Calculated properties

VZn$_{7}$ in Fm$\bar{3}$m
functional: GGA-PBEsol
density of states within about 0.4 eV of the Fermi energy: 0.429 states/eV per atom

MoW$_{2}$Al$_{6}$ in C222
functional: r2SCAN+rVV10
density of states within about 0.2 eV of the Fermi energy: 0.663 states/eV per atom

Hf$_{2}$ZrTiN$_{4}$ in C2/m
functional: r²SCAN
shortest Ti–neighbor distance in the first coordination shell: 2.229 angstrom
longest Ti–neighbour distance in the first coordination sphere: 2.243 angstrom

Au$_{2}$BiSe in R$\bar{3}$m
functional: PET-OMAD-S (machine-learned potential)
remark: without LO-TO splitting
top zone-centre optical mode: 117 cm⁻¹

Cs$_{2}$AuH$_{5}$ in I4mm, -3% biaxial strain parallel to (001)
functional: TASK
directional harmonic mean hole mass ⟨1/m$_{h}$*⟩⁻¹: 1.712 m_0

CrPt$_{4}$CoP in P4/mmm, with the lattice vectors of CrPt$_{4}$PdP
functional: r2SCAN+rVV10
density of states within about 0.2 eV of the Fermi energy: 0.609 states/eV per atom
spin polarisation near the Fermi level: 51.51 %
maximum site-projected spin moment: 3.130 μB

Co$_{3}$Ni in P$\bar{6}$m2
functional: WC
magnetic moment: 1.37 μ_B/atom

Ni2CoIn2 in P3m1
functional: LDA
remark: doubtful: it includes the strain energy of another functional's geometry
enthalpy of formation: 0.05 eV per atom

CuAu-I ordered InGaAs2 in P-4m2
functional: LAK
cell volume per atom: 26.8 Å^3/atom

Fe2Co3Mn4 in C2/m, on the lattice of Fe2Co3Pt4
functional: r²SCAN
magnetic moment: 2.93 μ_B/atom

TiW$_{2}$ in P6$_{3}$/mmc
functional: rMS-RPBEl
density of states within about 0.4 eV of the Fermi energy: 0.575 states/eV per atom

CdSnAs$_{2}$ (cadmium tin arsenide) in Ama2, +0.75% biaxial strain parallel to (001)
functional: r²SCAN
cell volume per atom: 28.7 Å^3/atom

SrCa$_{3}$Ru$_{2}$Ga$_{2}$ in Cm
functional: r2SCAN+SOC
density of states within about 0.4 eV of the Fermi energy: 0.639 states/eV per atom

TiRh$_{2}$Ga in Fm$\bar{3}$m
functional: vdW-DF-cx
density of states within about 0.2 eV of the Fermi energy: 0.839 states/eV per atom
Fermi velocity averaged over the Fermi surface: 2.457 10⁵ m/s

CrPt$_{6}$In in P4/mmm
functional: r²SCAN
cell volume per atom: 15.5 Å^3/atom

VZnGa$_{2}$ in I$\bar{4}$m2, uniaxial strain ∥ [001]: +1.2%
functional: PET-MAD-S 1.6 (machine-learned potential)
E$_{strained}$ − E$_{unstrained}$: 1.349 meV atom⁻¹
σ (uniaxial, tension positive): 2.430 GPa

LiNbRuGe in F$\bar{4}$3m
functional: GAM
compression modulus: 163 GPa

CrTaNbN3 in P3m1
functional: LDA
remark: doubtful: it includes the strain energy of another functional's geometry
enthalpy of formation: -1.36 eV per atom

Ag$_{2}$CdSiS$_{2}$Se$_{2}$ in C2, uniaxial strain ∥ [010]: +1.6%
functional: r²SCAN
computed band-gap energy: 1.07 eV

Hf$_{3}$Cr$_{2}$In$_{3}$ in Immm
functional: GGA-PBEsol
remark: not the ground state
computed band-gap energy: 0.00 eV

MgPbSSe in R3m, uniaxially strained by +2.4% along [0001], zero transverse strain
functional: GGA-PBEsol
lowest zone-centre optic mode frequency (negative when imaginary): 69.24 cm⁻¹

rock-salt zinc(II) sulfide in Fm$\bar{3}$m
functional: r²SCAN
absorption edge at α = 10 μm⁻¹: 2.936 eV
reflectivity at 589 nm: 27.95 %
refractive index n (λ = 589 nm): 3.244
extinction coefficient at 589 nm: 0.000
refractive index n (λ = 193 nm): 1.808
extinction coefficient at 193 nm: 2.428
experimental value: ZnS (phase not stated): refractive index 2.356 (Ag-activated)

Nb$_{2}$PtNi$_{3}$ in Pmm2
functional: WC
density of states within about 0.2 eV of the Fermi energy: 0.712 states/eV per atom

TiIrCoCu in Pmmm
functional: MACE-MPA-0 (machine-learned potential)
arithmetic mean of the Voigt and Reuss shear moduli: 94.59 GPa
E$_{VRH}$: 248.0 GPa
Poisson's ratio ν$_{H}$ in the Hill approximation: 0.311
v$_{L}$ (polycrystal): 5.471 km/s
polycrystalline transverse sound velocity: 2.866 km/s
Debye temperature from elastic constants: 405.2 K

Pd$_{2}$PtNi$_{5}$ in Cmmm
functional: BEEF-vdW
magnetic moment: 0.55 μ_B/atom

BaZnIn in C2/m
functional: PET-OMat-S (machine-learned potential)
cell volume per atom: 30.3 Å^3/atom

Ag$_{4}$AlGa$_{3}$S$_{8}$ in C2
functional: OFR2
computed minimum direct band gap: 1.352 eV

V$_{3}$Mo$_{5}$ in Im$\bar{3}$m
functional: r²SCAN
cell length a: 6.174 angstrom
mass per unit volume: 8.925 g cm⁻³
average nearest-neighbour interatomic distance: 2.674 angstrom

Cd$_{3}$BeSeTe$_{3}$ in P3m1
functional: GGA-PBEsol
enthalpy of formation: -0.35 eV per atom

Ti$_{3}$MoSi$_{4}$ in Pm, -3% biaxial strain parallel to (001)
functional: GGA-PBEsol
cell volume per atom: 13.9 Å^3/atom

CClSb in I4mm
functional: rVV10
computed minimum direct band gap: 1.981 eV

Pb$_{2}$ErSbO$_{6}$ in Fm$\bar{3}$m
functional: GGA-PBEsol
mass per unit volume: 9.303 g cm⁻³
average nearest-neighbour interatomic distance: 2.188 angstrom
cell length a: 8.295 angstrom
mean Sb-site bond distance (CN = 6): 1.977 angstrom